MnMg<sub>4</sub>B<sub>10</sub> [P6/mmm] by r²SCAN + spin-orbit coupling → m<sub>orb</sub>(Mn) for M ∥ c 0.003 μB, orbital moment μ<sub>L</sub> of Mn for spins parallel to the a axis -0.002 μB
ZnRh<sub>3</sub>Fe<sub>2</sub> [P4/mmm] by r²SCAN + spin-orbit coupling → m<sub>orb</sub>(Fe) for M ∥ c 0.062 μB, orbital moment μ<sub>L</sub> of Fe for spins parallel to the a axis 0.058 μB